First-principles data

formula, space group, theory, remark, zone-center TO phonon frequency [cm-1]
TmPO4, I41/amd, HSEsol, the highest polar mode's, 1099
β-MnS, F-43m, AM05, -, 303